| compound | space group | case | measured | method | calculated bandgap [eV] |
|---|---|---|---|---|---|
| Sn₃NO₄F₃ | R3, rhombohedral | - | - | hybrid DFT (HSE06) | 2.68 |
| Na₂LiTlI₄ | Cmmm, orthorhombic | -1% (010) biaxial strain | - | hybrid DFT (HSE06) | 3.49 |
| thorium nitride bromide | P4/nmm, tetragonal | -1% (001) biaxial strain | - | DFT (r2SCAN) | 2.95 |
| CsAcSeS | P2/m, monoclinic | - | - | hybrid DFT (HSE06) | 3.29 |
| SrRhSi6 | P4/mmm | on the lattice of SrRhAl6 | - | hybrid DFT (HSE06) | 0.00 |
| Mn₂FeSn | F-43m, cubic | - | - | r2SCAN+rVV10 | 0.00 |
| ZrIr2Zn | P4/mmm | -1.5% biaxial strain in the (110) plane | - | hybrid DFT (HSE06) | 0.00 |
| TiCu3 | Pmmn | -1% uniaxial strain along [010] | - | DFT (r2SCAN) | 0.00 |
| NiGe | P213 | on the lattice of NiSi | - | hybrid DFT (HSE06) | 0.00 |
| L12 titanium trialuminide | Pm-3m, cubic | - | TiAl3 (phase not stated): band gap = 0 eV (metallic, no gap) | optB86b-vdW | 0.00 |
| TiAs₂S₆ | R3, rhombohedral | +0.75% (0001) biaxial strain | - | r2SCAN+D3(BJ) | 1.44 |
| Ca2SSe | P-4m2 | - | - | QSGW | 5.33 |